When Zr3GeO8(001) on Ca2Sn(100) is calculated with r2SCAN+rVV10, the interfacial work of separation is 1.68 J m-2, the shortest interfacial contact distance is 2.20 angstrom and the interfacial dipole energy is 2.05 eV.